First-principles data

| Formula | Symmetry | Case | Functional | Surface energy γ [J/m^2] |
|---|---|---|---|---|
| ZrMo2N3 | P6322 | (10-10) surface, 13.0 Å film | PET-OMAD-S (machine-learned potential) | 2.28 |
| TaNb$_{2}$CN$_{2}$ | No. 44 | (010) surface plane, 6.6 Å film | PBEsol | 1.73 |